{"compound": "amorphous InGaZnO4", "system": "O atom (bonded to 2 In and 1 Zn; 3.42 Å from the defect) at interstitial H (charge -1; as H on metal; nearest metals Zn at 1.8 Å, In at 2.0 Å, Ga at 2.8 Å, Ga at 3.1 Å and In at 3.2 Å)", "method": "r2SCAN meta-GGA", "remark": "such values missed their lab check; a learned potential made the glass; usually not the lowest form at this charge", "¹⁷O QCC (C_Q) [MHz]": 3.01, "η (EFG)": 0.74}